Calculated properties

Formula & Case & Theory & Remark & Desorption energy of the etching product [eV] \\
\hline
CuCl$_{2}$(001) surface & reaction Cu(dmpe)* + 2 Cl* → Cu vacancy + CuCl2(dmpe)(g) (dmpe = 1,2-bis(dimethylphosphino)ethane) at a top Cu atom (originally bonded to 4 Cl), periodic surface cell, 1.67 nm² in area & RPBE//r2SCAN+rVV10 & not checked against measurements; a lower magnetic state may exist; a state may be metastable; its electronic state is in doubt & 0.29 \\